Computed values

At the PBEsol level, HfTa3Nb4 (space group Cmmm, #65) shows an enthalpy of formation of 0.03 eV per atom.
According to rSCAN, Hg3SnSeTe3 (space group R3m, #160) (remark: doubtful: it includes the strain energy of another functional's geometry) has an enthalpy of formation of -0.15 eV per atom.
According to optB88-vdW, MgGaAlSe2TeS (space group P1) has a calculated bandgap energy of 1.97 eV.
According to r²SCAN, CaInF6 (space group Fm-3m, #225) has a cell volume per atom of 20.2 Å3/atom.
According to r²SCAN, ZnIrCl6 (space group R-3) has a N(E) within ~0.2 eV of E_F of 0.674 states/eV per atom.
At the LDA level, Mo2O2ICl7 (space group P1) (at 2 GPa) (remark: doubtful) shows a harmonic mean of the directional hole effective masses of 2.267 m₀.
According to vdW-DF2, Ag2MnSiS4 (space group I-42m, #121) (parallel (FM) spin order) has a highest spin magnetic moment among all atomic sites of 4.225 μB.
According to MACE-MPA-0 (machine-learned potential), In3NiAl3Ge2 (space group P-62m, #189) has a VRH shear modulus G of 8.64 GPa, an aggregate Young's modulus Y (VRH) of 24.76 GPa, an elastic tensor component C11 of 73.76 GPa, an elastic tensor component C12 of 68.52 GPa, an elastic tensor component C13 of 44.54 GPa and an elastic tensor component C33 of 90.40 GPa.
According to r²SCAN, cotunnite (plumbous chloride) (space group Pnma, #62) (sheared by +2.25% between the [010] and [100] axes) (remark: doubtful: the result may have an error that comes from the set-up or the analysis) has an electron effective mass of 0.85 m₀.
According to PBEsol+DMFT, TiFe4Ir (space group F-43m, #216) (-2.4% [001] uniaxial strain) has a max. long-lived d moment (PM state) of 1.086 μB, a maximum instantaneous local moment of a d shell of 2.038 μB and a mass enhancement factor of 2.474.
According to PBEsol, SrLaZn2Si2 (space group P-3m1, #164) (biaxial ε_∥ = +2.25%, (0001) plane) has a cell volume per atom of 23.0 Å3/atom.
According to PET-OMAD-S (machine-learned potential), NaAlGeSe4 (space group I-4, #82) has a bulk modulus of 21 GPa.